DFT results

Ra<sub>2</sub>SiO<sub>4</sub> [P3m1, no. 156] by r2SCAN => net spin moment 0.00 Bohr magnetons per atom